First-principles data

Re$_4$Te$_3$Se$_5$ in P1 by hybrid DFT (HSE06) -> calculated band gap E$_g$ 1.36 eV
Sn$_4$Ir$_4$K$_3$ in I$\bar{4}$3m by r2SCAN+rVV10 -> calculated band gap E$_g$ 0.00 eV
antiperovskite Li$_3$OBr in Pm$\bar{3}$m by DD-r2SCANH with spin-orbit coupling -> calculated band gap E$_g$ 7.43 eV
Ba2SiSe4 in P21/m by hybrid DFT (HSE06) -> calculated band gap E$_g$ 3.28 eV